SrMg2Zn2Ge2 [R-3m], Ga substituting for Ge, 1 in 8 by PBEsol => unit cell dimension a 4.424 Å, cell parameter along the c axis 25.00 Å, ⟨dNN⟩ (dopant site, 10-fold coordination) 2.907 Å, relative change in volume per atom 0.023 %
WTi2IrO8 [Cmm2], neutral O vacancy (site 3 of 4), 24-atom cell by HSE06 => DOS near EF (about ±0.4 eV) 0.012 states/eV per atom
Ti2GeO6 [P42/mnm], (001) surface, 8.8 Å film by PBEsol => ionization potential (IP) 6.47 eV
Nb5Ge [Cmmm], (010) surface, 13.5 Å film by PBEsol => WF 4.91 eV
In4GaAs2Sb3 [I-4m2], neutral In-on-Sb antisite (site 1 of 2), 30-atom cell, from the pure elements by r2SCAN+SOC (remark: doubtful: it includes the strain energy of another functional's geometry) => ΔEf 1.45 eV
Ti3Pt [Pm-3n] by PBEsol => ν_VRH 0.334, vL (polycrystal) 5.329 km s⁻¹, speed of sound (shear waves, polycrystal) 2.663 km s⁻¹, Debye characteristic temperature from elastic data 357.0 K
NbTiC [R3m, No. 160], (11-20)-oriented surface, 4.6 Å film by r2SCAN (remark: doubtful: the k-mesh, or the interpolation on it, may be too coarse) => DOS near EF (about ±0.2 eV) 1.031 states/eV per atom
Zn2CdMg2O5 [I-4m2, No. 119], antimony on the cadmium site, 1 in 5 by r2SCAN (remark: doubtful) => substitution energy E_sub 2.05 eV